First-principles data

La3In5O12 [Ia-3d] was studied in r²SCAN, where its clamped-ion permittivity ε_∞ computed with the r2SCAN functional equals 4.21.
the cubic strontium germanate(1 1 0) surface was studied in r²SCAN, where its surface energy equals 1.31 J/m^2.
Within r2SCAN+rVV10, the Cl2 S3 Tl8(2 0 -1) surface [C2/m] is found to have a surface energy of 0.27 J/m^2.
Within r²SCAN, Hg3 In1 Li6 [P21/m] is found to have a shear modulus of 18 GPa and a Young's modulus E of 47 GPa.